Computed values

With MACE-MPA-0 (machine-learned potential), we obtain for L12 TaCo3 (under 5 GPa pressure) an enthalpy relative to the R-3m structure of -5.21 meV/atom.